r²SCAN+rVV10 gives MgAl$_2$Se$_4$ (R-3m) a shear modulus of 20 GPa and a Young's modulus of 51 GPa.
r²SCAN+D4 predicts that Hf4Bi3Te (Pmmn) has a shear modulus of 24 GPa and a Young's modulus of 61 GPa.
DFT-r2SCAN gives Cs$_3$CaEu$_4$Mo$_8$O$_{32}$ (P1) a shear modulus of 19 GPa and a Young's modulus of 49 GPa.
DFT-r2SCAN gives KBaAsO$_4$ (Pnma) a shear modulus of 21 GPa and a Young's modulus of 55 GPa.
DFT-r2SCAN gives CaScNi (Cmcm) a shear modulus of 16 GPa and a Young's modulus of 42 GPa.
r²SCAN+U gives CaFeO(AsO$_4$) (P-1) a shear modulus of 52 GPa and a Young's modulus of 134 GPa.
r²SCAN+rVV10 predicts that CaHf$_3$N$_4$ (I4/mmm) has a shear modulus of 181 GPa and a Young's modulus of 436 GPa.
r²SCAN+rVV10 predicts that PbGe3Se4 (Pm) has a shear modulus of 21 GPa and a Young's modulus of 51 GPa.
r²SCAN+rVV10 gives m = 4 monophosphate tungsten bronze W$_2$O$_4$(PO$_4$) a shear modulus of 78 GPa and a Young's modulus of 173 GPa.
DFT-r2SCAN gives RhIr$_2$ (Immm) a shear modulus of 215 GPa and a Young's modulus of 535 GPa.
DFT-r2SCAN predicts that AuSb2 (Pa-3) has a shear modulus of 30 GPa and a Young's modulus of 79 GPa.
r²SCAN+rVV10 predicts that InSnSe (R-3m) has a shear modulus of 15 GPa and a Young's modulus of 38 GPa.